First-principles data

Formula  System  Functional  Remark  Distance between Zr and the closest atom [Å]
an extra Zr atom in amorphous Si3N4  charge +4, mean over cells' lowest sites  r²SCAN  this method missed its lab check; a learned potential made the glass; the guest binds to a flaw of the glass in some cells  2.01